Calculated properties

Compound	System	Theory	Remark	Bond dissociation energy at 0 K [eV]
the gas-phase dissociation SiF(NMe2)2 → Si(NMe2)2 + F	-	B2GP-PLYP-D3(BJ)//ωB97X-D3(BJ)	not checked against measurements	4.67
removal of one hydrogen atom from an isolated IrH(CO)3 molecule to leave Ir(CO)3	-	CCSD(T)//ωB97X-D3(BJ)	not checked against measurements	3.40
removal of one chlorine atom from an isolated CCl3O molecule to leave COCl2	parent molecule: trichloromethoxy radical	PBE0-D3(BJ)//ωB97X-D3(BJ)	not checked against measurements	-0.51
removal of one fluorine atom from an isolated ReF6 molecule to leave ReF5	-	PBE0-D3(BJ)//ωB97X-D3(BJ)	not checked against measurements	3.91
gas-phase dissociation InMe2(OPh) → InMe2 + OPh	-	B2GP-PLYP-D3(BJ)//ωB97X-D3(BJ)	not checked against measurements; spin-contaminated	3.10
the gas-phase dissociation HfH3(SH) → HfH2(SH) + H	-	ωB97M-V//ωB97X-D3(BJ)	not checked against measurements	3.37
gas-phase dissociation SnH2(vinyl) → SnH(vinyl) + H	-	PBE0-D3(BJ)//ωB97X-D3(BJ)	not checked against measurements	1.92
the gas-phase dissociation SnH2Cl → SnHCl + H	-	B2GP-PLYP-D3(BJ)//ωB97X-D3(BJ)	not checked against measurements	1.47